rock-salt ScP(110) surface, 9.3 Å thick
functional: PBEsol
surface energy: 1.8 J/m²

PbSnSSe(11-20) surface (space group P3m1, #156), 8.2 Å thick
functional: PBE
remark: doubtful: it includes the strain energy of another functional's geometry
surface energy: 0.2 J/m²

NbW3(010) surface (space group Cmmm, #65), 9.0 Å thick
functional: PET-OMat-S (machine-learned potential)
surface energy: 3.0 J/m²

FeSi-type CoSi(001) surface, 8.8 Å thick
functional: WC
remark: doubtful: it includes the strain energy of another functional's geometry
surface energy: 2.3 J/m²

MnZnPd2(110) surface (space group Pmmm, #47), 6.7 Å thick
functional: RPBE
remark: doubtful: it includes the strain energy of another functional's geometry
surface energy: 1.2 J/m²

B2Te5 (space group I4/m), (100) surface, 12.0 Å film
functional: PBEsol
remark: doubtful: it includes the strain energy of another functional's geometry
surface energy: 0.3 J/m²

ZrSiO4 (space group I41/amd), (110) surface, 9.3 Å film
functional: PBEsol
remark: doubtful: it includes the strain energy of another functional's geometry
surface energy: 1.4 J/m²

Hf2Ge(101) surface (space group I4/mcm, #140), 8.2 Å thick
functional: PBEsol
surface energy: 2.2 J/m²

IrCu (space group P4/mmm), (110) surface, 11.3 Å film
functional: PBE
remark: doubtful: it includes the strain energy of another functional's geometry
surface energy: 2.1 J/m²

beta-Cu2HgI4(101) surface (space group I-42m, #121), 10.8 Å thick
functional: PBEsol
surface energy: 0.1 J/m²

MnAs(001) surface (space group Pnma, #62), 6.0 Å thick
functional: PBEsol
surface energy: 1.6 J/m²

dhcp Co(0001) surface, 10.1 Å thick
functional: EAM (force field)
surface energy: 2.3 J/m²
experiment: Co (Fm-3m): mean surface energy 1.95 J/m² (solid at melting point)

Ir3Rh(010) surface (space group C2/m, #12), 5.4 Å thick
functional: r2SCAN
remark: doubtful: it includes the strain energy of another functional's geometry
surface energy: 3.1 J/m²

hawleyite (CdS), (110) surface plane, 16.5 Å thick
functional: PBE+D3(BJ)
remark: doubtful: it includes the strain energy of another functional's geometry
surface energy: 0.5 J/m²

TiVO4(010) surface (space group Cmmm, #65), 6.5 Å thick
functional: SevenNet-0 (machine-learned potential)
surface energy: 0.3 J/m²

SrCd2As2(0001) surface (space group P-3m1, #164), 22.0 Å thick
functional: PBE
surface energy: 0.4 J/m²

InAuSb2(11-20) surface (space group R3m, #160), 6.8 Å thick
functional: PET-MAD-S 1.6 (machine-learned potential)
surface energy: 0.3 J/m²

Nb5V2(100) surface (space group C2/m, #12), 9.3 Å thick
functional: PET-OMat-S (machine-learned potential)
surface energy: 2.1 J/m²

Nb3CN2(010) surface (space group Immm, #71), 6.6 Å thick
functional: PBE
surface energy: 1.4 J/m²

MnP-type WP (space group Pnma), (100) surface, 11.4 Å film
functional: PBEsol
surface energy: 2.5 J/m²

In5AsSb4(100) surface (space group I-4m2, #119), 9.3 Å thick
functional: PBE
surface energy: 0.3 J/m²

TaNb4Ru5 (space group C2/m), (100) surface, 19.9 Å film
functional: r2SCAN
surface energy: 2.5 J/m²

In2AlP3(010) surface (space group Cc, #9), 10.5 Å thick
functional: LDA
surface energy: 0.8 J/m²

Ti3CN2(10-10) surface (space group P-3m1, #164), 5.2 Å thick
functional: LDA
remark: doubtful: it includes the strain energy of another functional's geometry
surface energy: 3.5 J/m²